SCAN+rVV10 predicts that AuBiSbF12 (P1) (remark: doubtful: it includes the strain energy of another functional's geometry) has a mixing energy relative to AuSb2F12 and AuBi2F12 in the P-1 structure of 33.22 meV per atom.